Calculated properties

At the r²SCAN level, a complex of a hydrogen interstitial defect and a barium atom occupying a hafnium lattice site (H_i–Ba_Hf) in monoclinic HfO2 (P2_1/c) (net spin 1 μB at charge -2 and 0 μB at charge -3) (remark: one charge is never the lowest (negative U); such barriers missed their lab check, and real ones can be far lower) shows a classical electron capture barrier at charge -2 from the configuration coordinate diagram of 0.12 eV and a Marcus activation energy for electron capture by the defect in charge state -2 of 0.30 eV. At the HSE level, a nitrogen atom occupying an oxygen lattice site (NO) in ordered Hf0.5Zr0.5O2 (Pc) (on the O site with 2 Hf + 2 Zr neighbours at a mean 2.19 Å, net spin 0 μB at charge +5 and 1 μB at charge +4, in a metastable form at charge +5) (remark: it has rearranged away from the named sites; one charge is never the lowest (negative U); an unsure charge correction; a lower structure may be missing; the host also self-traps holes; such barriers missed their lab check, and real ones can be far lower) shows an Eb,p (classical, CC diagram, q = +4 before capture) of 0.20 eV and an Eb (Marcus), hole capture, q = +4 of 0.19 eV. At the DD-r2SCAN level, a nickel atom occupying a titanium lattice site (NiTi) in anatase (O2Ti) (net spin 2 μB at charge +2 and 1 μB at charge +1) (remark: the same atoms are lower as another defect; from an extrapolated curve; such barriers missed their lab check, and real ones can be far lower) shows a classical electron capture barrier at charge +2 from the configuration coordinate diagram of 1.01 eV and a Marcus activation energy for electron capture by the defect in charge state +2 of 0.82 eV. At the HISS level, a missing germanium atom (VGe) in rutile GeO2 (net spin 1 μB at charge -3 and 0 μB at charge -4) (remark: such barriers missed their lab check, and real ones can be far lower) shows a classical electron capture barrier at charge -3 from the configuration coordinate diagram of 0.06 eV, a Marcus activation energy for electron capture by the defect in charge state -3 of 0.08 eV and an Eb (Marcus), hole capture, q = -4 of 0.17 eV. At the r²SCAN level, a complex of a tin atom occupying a gallium lattice site and an iron atom occupying a gallium lattice site (SnGa–FeGa) in wurtzite GaN (P6_3mc) (net spin 5 μB at charge +1 and 4 μB at charge 0, in a metastable form at charge 0) (remark: such barriers missed their lab check, and real ones can be far lower) shows a classical electron capture barrier at charge +1 from the configuration coordinate diagram of 0.00 eV, a Marcus activation energy for electron capture by the defect in charge state +1 of 0.01 eV, an Eb,p (classical, CC diagram, q = 0 before capture) of 1.27 eV and an Eb (Marcus), hole capture, q = 0 of 1.37 eV. According to HISS, a complex of a missing gallium atom and a zirconium atom occupying a gallium lattice site (VGa–ZrGa) in beta-Ga2O3 (on the Ga site with 4 O neighbours at a mean 1.84 Å and the Ga site with 4 O neighbours at a mean 1.84 Å, net spin 2 μB at charge 0 and 1 μB at charge -1) (remark: it has rearranged away from the named sites; one charge is never the lowest (negative U); the host also self-traps holes; from an extrapolated curve; such barriers missed their lab check, and real ones can be far lower) has an Eb,p (classical, CC diagram, q = -1 before capture) of 0.26 eV. According to r²SCAN, nitrogen on the boron site (NB) in h-BN (P6_3/mmc) (net spin 0 μB at charge +2 and 1 μB at charge +1) (remark: one charge would lose its carrier to a band; such barriers missed their lab check, and real ones can be far lower) has an Eb,p (classical, CC diagram, q = +1 before capture) of 0.16 eV and an Eb (Marcus), hole capture, q = +1 of 0.16 eV. According to HSE, a silver atom occupying an indium lattice site (AgIn) in c-In2O3 (on the In site with 6 O neighbours at a mean 2.19 Å, net spin 0 μB at charge 0 and 1 μB at charge -1) (remark: such barriers missed their lab check, and real ones can be far lower) has a classical electron capture barrier at charge 0 from the configuration coordinate diagram of 0.03 eV and a Marcus activation energy for electron capture by the defect in charge state 0 of 0.03 eV. According to r²SCAN, a complex of silicon on the carbon site and a magnesium atom occupying a silicon lattice site (SiC–MgSi) in 4H-CSi (on the quasi-cubic site of C and the quasi-cubic site of Si, net spin 1 μB at charge +1 and 0 μB at charge 0, in a metastable form at charge +1) (remark: one charge is never the lowest (negative U); from an extrapolated curve; such barriers missed their lab check, and real ones can be far lower) has an Eb,p (classical, CC diagram, q = 0 before capture) of 0.00 eV. At the HSE level, Zn on Al's site next to interstitial H in α-Al2O3 (R-3c) (net spin 1 μB at charge -1 and 0 μB at charge -2) (remark: one charge is never the lowest (negative U); the pair isn't bound at some charges; such barriers missed their lab check, and real ones can be far lower) shows a classical electron capture barrier at charge -1 from the configuration coordinate diagram of 0.09 eV, a Marcus activation energy for electron capture by the defect in charge state -1 of 0.08 eV, an Eb,p (classical, CC diagram, q = -2 before capture) of 2.19 eV and an Eb (Marcus), hole capture, q = -2 of 1.26 eV. At the HSE level, a complex of a substitutional gallium dopant and a substitutional aluminum dopant (GaSi–AlSi) in Si-I (net spin 1 μB at charge -1 and 0 μB at charge -2) (remark: the pair isn't bound at some charges; such barriers missed their lab check, and real ones can be far lower) shows a classical electron capture barrier at charge -1 from the configuration coordinate diagram of 0.00 eV, a Marcus activation energy for electron capture by the defect in charge state -1 of 0.00 eV and an Eb (Marcus), hole capture, q = -2 of 0.69 eV. At the r²SCAN level, a complex of a hydrogen interstitial defect and a scandium atom occupying an aluminum lattice site (H_i–Sc_Al) in w-AlN (net spin 0 μB at charge +1 and 1 μB at charge 0, in a metastable form at charge +1) (remark: one charge is never the lowest (negative U); the carrier moves to other atoms on the way, and a lower barrier may exist; one vibration describes it poorly; such barriers missed their lab check, and real ones can be far lower) shows a classical electron capture barrier at charge +1 from the configuration coordinate diagram of 0.06 eV.